## Hf$_6$SnBi$_2$ (P-62m), -3% uniaxial strain along [0001]
HISS results
calculated band gap: 0.0 eV

## Zn$_2$Mg$_2$SSe$_3$ (P3m1)
r2SCAN results
calculated band gap: 2.4 eV

## Cs2SnCl4I2 (I4/mmm)
HSEsol results
calculated band gap: 2.3 eV

## Ca$_4$PbSeI$_2$ (P2/m)
r2SCAN results
mean Ca-site bond distance (CN = 6): 3.241 Å

## Pb$_2$CdSn$_2$S$_5$ (R-3m), +1% biaxial strain in the (0001) plane, other dimensions held
WC results
calculated E$_g$^dir: 0.293 eV

## LaY$_2$Co$_4$Ga$_2$ (C2/m), +1.5% uniaxial strain along [001]
r2SCAN results
calculated band gap: 0.0 eV

## In$_2$Al$_5$P$_3$As$_4$ (R3m), at 1 GPa
r2SCAN results
m$_h$* (harmonic average over directions): 0.289 mₑ

## Co$_2$Au$_2$InSb (P-6m2)
PBEsol results
formation energy from the elements: 0.1 eV/atom

## Ga$_5$NSb$_4$ (Imm2)
revTPSS results
DOS near E$_F$ (about ±0.2 eV): 0.082 states/eV per atom

## TiMo3S2Se6 (P3m1)
r2SCAN+D3(BJ) results
volume per atom: 20 Å^3/atom

## Mg$_2$NiCu (Fm-3m)
SCAN results
DOS near E$_F$ (about ±0.2 eV): 0.409 states/eV per atom
average Fermi velocity: 7.926 10⁵ m/s

## TiAg$_2$Al (P4/mmm)
PET-OMat-S (machine-learned potential) results
arithmetic mean of the Voigt and Reuss shear moduli: 30.18 GPa
E$_{Hill}$: 82.44 GPa
elastic modulus C$_{11}$: 127.1 GPa
elastic modulus C$_{12}$: 78.25 GPa
elastic modulus C$_{13}$: 99.39 GPa
elastic modulus C$_{33}$: 113.8 GPa

## alpha-WB (I41/amd), +3% uniaxial strain along [100]
r2SCAN results
R(589 nm): 62.26 %
index of refraction at 589 nm: 3.555
extinction coefficient at 589 nm: 4.115
index of refraction at 193 nm: 2.389
extinction coefficient at 193 nm: 2.535

## BaZn$_2$ (Imma)
PBEsol results
elastic Debye temperature θ$_D$: 147.2 K

## In$_2$AlSe$_4$ (I-4), +1.5% biaxial strain in the (001) plane
r2SCAN results
DOS near E$_F$ (about ±0.2 eV): 0.330 states/eV per atom
strain-induced change in total energy: 0.967 meV/atom
average in-plane stress (tensile positive): 0.316 GPa

## Zr$_{10}$NbW (P-1)
HSE06 results
calculated band gap: 0.0 eV